## gas-phase reaction AlMe2Cl(NH3) → AlMe2Cl + NH3
ωB97M-V//PBE0-D3(BJ) results
remark: this method missed its lab check
bond strength as the dissociation enthalpy at T = 298 K: 112.1 kJ mol⁻¹
Gibbs free energy change of the reaction at 298 K and 1 bar: 70 kJ mol⁻¹
Gibbs free energy change of the reaction at 500 K and 1 bar: 41 kJ mol⁻¹
Gibbs free energy change of the reaction at 700 K and 1 bar: 13 kJ mol⁻¹